Simulation summary

- aqueous-phase deprotonation step [SnCl2(OH)2(H2O)2] → [SnCl2(OH)3(H2O)]⁻ + H⁺: DLPNO-CCSD(T)/CBS//B3LYP-D4 plus ωB97M-V/SMD solvation with no outer waters and a literature proton hydration energy (remark: the same calculation in ωB97M-V/SMD missed its lab check; the method's mean absolute error on like measurements is 4.4 log units) negative base-10 logarithm of the acid dissociation constant at 25 °C 2.3
- P(OEt)3 adsorbed on bare Cu(111), coverage 0.67 per nm², intact: vdW-DF2 (remark: the same calculation in r2SCAN+rVV10 missed its lab check) E_ad (negative values indicate attraction to the surface) -1.08 eV